## Ge3Sb4O12 (space group I-43d), electrons
HSE06+SOC results
Seebeck coefficient (1e+18 cm⁻³ doping, 900 K): -773 μV/K
Seebeck coefficient (1e+19 cm⁻³ doping, 900 K): -574 μV/K
Seebeck coefficient (1e+20 cm⁻³ doping, 900 K): -376 μV/K
Seebeck coefficient (1e+21 cm⁻³ doping, 900 K): -176 μV/K